Computed values

transition-state theory on r²SCAN+rVV10 run on H-terminated Si(100)-(2×1) (one H per dimer atom), etch step (*Si)2(*SiH)SiF + HF(g) → (*Si)2SiF2 + *SiH2 (HF breaking the Si-Si dimer bond; doped with As; As in place of a subsurface Si, two bonds from the site), simulation cell of 1.18 nm² (remark: this method missed its lab check on barriers; a state is metallic, and so sensitive to the k-mesh; for very heavy doping, and the dopant's effect is uncertain by about 0.1 eV) finished: log10 of the rate of passage through the TS in s⁻¹ per free site from the gas-phase reactant at 1 Torr and 25 °C = -14.7, log10 of the rate of passage through the TS in s⁻¹ per free site from the gas-phase reactant at 1 Torr and 250 °C = -7.0, log10 of the rate of passage through the TS in s⁻¹ per free site from the gas-phase reactant at 1 Torr and 600 °C = -2.8, log10 of the rate constant in s⁻¹ for reaction from the adsorbed state at 25 °C = -11.3, log10 of the rate constant in s⁻¹ for reaction from the adsorbed state at 250 °C = -1.2, log10 of the rate constant in s⁻¹ for reaction from the adsorbed state at 600 °C = 4.2
transition-state theory on HSE06-D3(BJ)//r²SCAN+rVV10 run on amorphous SiO₂ surface bearing 4.1 OH groups per nm², reaction O-SiHMe(OEt)* + H2O → O-SiHMe(OH)* + EtOH (co-reactant's ligand exchange; following O-H* + SiHMe(OEt)2 → O-SiHMe(OEt)* + EtOH; the grafted Si is bonded to one O of the surface), A = 1.45 nm² per surface cell (remark: r2SCAN+rVV10 missed its lab check on barriers; one patch of a glass that a learned potential made) finished: log rate (base 10, s⁻¹ per free site) with the gas at 1 Torr as the initial state, at 100 °C = -5.6, log rate (base 10, s⁻¹ per free site) with the gas at 1 Torr as the initial state, at 200 °C = -4.2, log rate (base 10, s⁻¹ per free site) with the gas at 1 Torr as the initial state, at 300 °C = -3.3, log rate (base 10, s⁻¹ per free site) with the gas at 1 Torr as the initial state, at 400 °C = -2.6, log10 of the rate constant in s⁻¹ from the adsorbed state at 100 °C = -1.1, log10 of the rate constant in s⁻¹ from the adsorbed state at 200 °C = 1.5